Calculated properties

At the MACE-MPA-0 (machine-learned potential) level, Co2NI [P3m1] shows a lowest optical phonon at the zone centre (negative if imaginary) of 59.64 cm⁻¹.

At the GGA-PBE level, SbBN₂ [Pmmn] shows a density of 5.481 g/cm³, a mean distance to the nearest neighbour of 1.640 Å, a lattice constant a of 2.729 Å, a lattice constant b of 4.689 Å, a lattice constant c of 7.603 Å and a mean distance from the Sb site to its 3 nearest neighbours of 2.284 Å.

At the MACE-MPA-0+D3(BJ) (machine-learned potential) level, Al₂CS [R3m] (biaxially strained by -1% in the (0001) plane) shows a volume of 14.9 Å³/atom.

At the WC level, CoPtAgAl [P4mm] shows a density of states within about 0.2 eV of the Fermi level of 0.922 states/eV per atom, a mean Fermi velocity of 2.694 10⁵ m/s, a spin polarisation near the Fermi level of -55.91 % and a largest spin moment on one atom of 1.057 μB.

At the GGA-PBE level, Cu₂InAlS₄ [P3̄m1] shows a formation energy of -0.52 eV/atom.

At the GGA-PBE level, PtNi₃Ge₄ [Pm] (biaxially strained by +3% in the (001) plane) shows a density of states at the Fermi level of 0.305 states/eV per atom, an energy relative to the unstrained cell of 15.04 meV/atom and a mean in-plane stress, positive in tension of 5.364 GPa.

At the PET-OMAD-S (machine-learned potential) level, YRu₃Si₂ [P6/mmm] (biaxially strained by -2% in the (0001) plane) shows a volume of 15.4 Å³/atom.

At the PET-OMat-S (machine-learned potential) level, BVCSn [P3m1] shows a volume of 13.2 Å³/atom.

At the GGA-PBE level, trigonal Te [P3121] shows a shear modulus (Hill average) of 14.65 GPa, a Young's modulus (Hill average) of 35.57 GPa, an elastic constant C11 of 28.78 GPa, an elastic constant C12 of 6.93 GPa and an elastic constant C13 of 19.62 GPa. Experimentally, it has a shear modulus of 16.7 GPa (polycrystal, 298 K), a Young's modulus of 41 GPa, a C11 of 32.8 GPa (trigonal, adiabatic), a C12 of 8.6 GPa (trigonal, single crystal) and a C13 of 25.7 GPa (trigonal, single crystal, 298 K).

According to GGA-PBE, VTiSSe₃ [Pm] has a net magnetic moment of 0.17 μB/atom.

According to LDA, CrMnP₂S₆ [C2] (biaxially strained by +0.5% in the (001) plane) (remark: doubtful: the average over energy may be far from the value at the Fermi level itself, and can even change the other way) has a density of states within about 0.2 eV of the Fermi level of 0.225 states/eV per atom and a spin polarisation near the Fermi level of -89.92 %.

At the GGA-PBEsol level, MgZnO₂ [P3m1] (uniaxial strain ∥ [0001]: -1.5%) shows a static dielectric constant of 7.6.

According to LDA, TaPtSi [F4̄3m] (pressure: 16 GPa) has a volume of 16.2 Å³/atom.

At the PET-OMat-S (machine-learned potential) level, NaAlSi [P4/nmm] (ε_biax = +1% in the (110) plane, all other strains zero) shows an energy relative to the unstrained cell of 1.137 meV/atom and a mean in-plane stress, positive in tension of 0.817 GPa.

At the GGA-PBE level, L10 NiPt shows a Drude plasma energy (along c) of 6.645 eV and a resistivity times mean free path, ρλ (along c) of 5.023 10⁻¹⁶ Ω m².

According to GFN1-xTB (tight binding), Mo₃WS₈ [Imm2] (remark: doubtful: it relaxed to a cell whose proportions differ from the given one's by over 8%) has a bulk modulus of 56 GPa.

At the GGA-PBE level, HfZrTi₂O₈ [Pm] (biaxially strained by +1.6% in the (001) plane) shows a hole mass (harmonic mean over directions) of 2.551 m_e, an energy relative to the unstrained cell of 2.663 meV/atom and a mean in-plane stress, positive in tension of 1.474 GPa.

According to HSE06@PBE, cristobalite-type germania [P4₁2₁2] has a theoretical band gap of 5.30 eV. Experiment gives GeO2 (rutile, P42/mnm) an optical gap of 5.35 eV (direct-allowed transition).

According to GGA-PBE, Al₃P₂As [P3m1] has a hole mass (harmonic mean over directions) of 0.308 m_e.

At the GGA-PBE level, Ge₃Si₃N₈ [R3] (biaxially strained by +1.5% in the (0001) plane) shows a lattice constant a of 9.582 Å, a lattice constant c of 5.758 Å, a density of 4.507 g/cm³, a mean distance to the nearest neighbour of 1.787 Å, a shortest distance from Ge to its first shell of neighbours of 1.841 Å and a longest distance from Ge to its first shell of neighbours of 1.886 Å.

At the MACE-MPA-0 (machine-learned potential) level, CaCo₂ZrO₆ [R32] shows a volume of 10.5 Å³/atom.

According to GGA-PBE, Ti2NiSi [I-4m2] (on the lattice of Mn2NiSi) has a net magnetic moment of 0.00 μB/atom.

According to revPBE, Li₂HfMoO₆ [R3] (biaxially strained by -1.6% in the (0001) plane) has an energy relative to the unstrained cell of 5.127 meV/atom and a mean in-plane stress, positive in tension of -4.425 GPa.

According to r²SCAN+rVV10, Pb₂TeSe [Pmc2₁] (remark: doubtful: it includes the strain energy of another functional's geometry) has a formation energy of -0.56 eV/atom.